Calculated properties

A neutral W self-interstitial (W_i) in ordered W0.5Mo0.5Te2 in P-6m2 (24-atom cell, chemical potentials of the pure elements) was studied in MACE-MPA-0 (machine-learned potential) (remark: doubtful: it includes the strain energy of another functional's geometry), where its defect formation energy equals 2.73 eV. Within MACE-MPA-0+D3(BJ) (machine-learned potential), a neutral O vacancy (V_O) (next to 1 Ge and 2 Si) in ordered Ge0.5Si0.5O2 in P-42_1m (24-atom cell, chemical potentials of the pure elements) is found to have a defect formation energy of 5.62 eV. A neutral Se-on-Te antisite defect (Se_Te) (site 3 of 8) in a sheet of Bi5SbSeTe8 (30-atom cell, chemical potentials of the pure elements) was studied in r2SCAN+D4 (remark: doubtful: it includes the strain energy of another functional's geometry), where its defect formation energy equals -0.37 eV. Within PET-MAD-S 1.6 (machine-learned potential), a neutral As-on-Sb antisite defect (As_Sb) (site 2 of 4) in InGaAlSb2As in Pm (24-atom cell, chemical potentials of the pure elements) is found to have a defect formation energy of -0.43 eV. A neutral O vacancy (V_O) (site 2 of 2) in SrTiO3 in Amm2 (30-atom cell, chemical potentials of the pure elements) was studied in DFT (PBEsol), where its defect formation energy equals 5.39 eV. Within r2SCAN meta-GGA, a neutral Nb vacancy (V_Nb) (next to 2 C and 4 N) in Ti2NbCN2 in Amm2 (24-atom cell, chemical potentials of the pure elements) is found to have a defect formation energy of 3.26 eV. Within MS2, a neutral Zr vacancy (V_Zr) in ordered ZrGe0.5Si0.5S in P-4m2 (24-atom cell, chemical potentials of the pure elements) (remark: doubtful: it includes the strain energy of another functional's geometry) is found to have a defect formation energy of 4.50 eV. Within PET-MAD-S 1.6 (machine-learned potential), a neutral B interstitial (B_i) in δ-Pd2Al3 in P-3m1 (in the aluminum-rich limit, using a cell of 30 atoms) is found to have a defect formation energy of 2.34 eV. Within r2SCAN meta-GGA, a neutral Ir vacancy in L12 TaIr3 in Pm-3m (32-atom cell, Ir-rich) is found to have a defect formation energy of 3.45 eV. A neutral Al vacancy (V_Al) (site 2 of 3) in ordered Ga0.5Al1.5BN3 in Cm (36-atom cell, chemical potentials of the pure elements) was studied in PET-OMat-S (machine-learned potential), where its defect formation energy equals 7.80 eV. A neutral Al vacancy (V_Al) (next to 1 P and 3 Sb) in ordered AlP0.5Sb0.5 in R3m (28-atom cell, chemical potentials of the pure elements) was studied in r2SCAN meta-GGA (remark: doubtful: it includes the strain energy of another functional's geometry), where its defect formation energy equals 2.54 eV. Within DFT-LDA, a neutral Al vacancy (V_Al) (site 2 of 3) in InAl5N6 in R3 (24-atom cell, chemical potentials of the pure elements) (remark: doubtful: it includes the strain energy of another functional's geometry) is found to have a defect formation energy of 9.88 eV.